Simulation summary

* Zr2BTe (space group P6_3/mmc): r2SCAN meta-GGA electronic density of states near the Fermi level (within about 0.4 eV) 0.416 states/eV per atom
* TiCuNiAl (space group F-43m): r2SCAN meta-GGA crystal density 6.337 g/cc, mean nearest-neighbour distance 2.560 Å, mean bond length at the Cu site for 8-fold coordination 2.560 Å, mean bond length at the Ni site for 8-fold coordination 2.560 Å